1. K$_{3}$Pt$_{2}$O$_{4}$ (space group Cmcm, #63): DFT-r2SCAN energy of formation -1.21 eV/atom
2. fluorite-type RaF$_{2}$, n-type carriers: r2SCAN with spin–orbit coupling Seebeck coefficient at 600 K (doping 1e+18 per cm³) -476 μV/K, Seebeck coefficient at 600 K (doping 1e+19 per cm³) -281 μV/K, Seebeck coefficient at 600 K (doping 1e+20 per cm³) -111 μV/K
3. AgCu$_{2}$SbSe$_{4}$ (space group I-42m, #121): r2SCAN with spin–orbit coupling (remark: The undoped crystal's own electrons and holes change the coefficient by 10 μV/K or more up to 10²⁰ per cm³ at 300 K, up to 10²⁰ at 600 K and up to 10²¹ at 900 K, and the second set's often at heavier doping and lower temperature too. Those values, of which some even have their sign reversed, hang on the overlap, and on giving electrons and holes the same relaxation time. r2SCAN can close a real gap) undoped conductivity over relaxation time (a, 300 K) 4.0 ×10¹⁸ per Ω m s, undoped conductivity over relaxation time (a, 600 K) 7.9 ×10¹⁸ per Ω m s, undoped conductivity over relaxation time (a, 900 K) 13 ×10¹⁸ per Ω m s, undoped conductivity over relaxation time (c, 300 K) 3.6 ×10¹⁸ per Ω m s, undoped conductivity over relaxation time (c, 600 K) 7.0 ×10¹⁸ per Ω m s, undoped conductivity over relaxation time (c, 900 K) 11 ×10¹⁸ per Ω m s
4. Sr$_{2}$Cu(HSeO$_{3}$)$_{2}$(SeO$_{3}$)$_{2}$ (space group P-1, #2): DFT-r2SCAN mean on site force constant (Sr) 101 N/m, mean on site force constant (Cu) 229 N/m, mean on site force constant (H) 248 N/m, mean on site force constant (Se) 555 N/m, mean on site force constant (O) 257 N/m
5. Rb$_{3}$Cd$_{2}$Cl$_{7}$ (space group I4/mmm, #139): r2SCAN+rVV10 (remark: has imaginary modes) most imaginary phonon frequency -33 cm-1, highest phonon frequency 307 cm-1, highest longitudinal phonon frequency at gamma 291 cm-1
6. NbNiB (space group Cmcm, #63): DFT-r2SCAN plasma energy (a) 4.0 eV, plasma energy (b) 2.3 eV, plasma energy (c) 3.7 eV
7. BaYCuTe$_{2}$S (space group Cmcm, #63): r2SCAN with spin–orbit coupling (remark: The undoped crystal's own electrons and holes change the coefficient by 10 μV/K or more up to 10¹⁹ per cm³ at 900 K, and the second set's often at heavier doping and lower temperature too. Those values hang on the gap, and on giving electrons and holes the same relaxation time. r2SCAN usually makes a gap too narrow. HSE06 gives these bands a gap of 1.06 eV) undoped Seebeck coefficient (a, 600 K) -108 μV/K, undoped Seebeck coefficient (a, 900 K) -117 μV/K, undoped Seebeck coefficient (b, 600 K) -18 μV/K, undoped Seebeck coefficient (b, 900 K) -12 μV/K, undoped Seebeck coefficient (c, 600 K) -312 μV/K, undoped Seebeck coefficient (c, 900 K) -257 μV/K
8. YVS$_{3}$ (space group Pnma, #62): DFT-r2SCAN (remark: without LO-TO splitting) top optical phonon 345 cm-1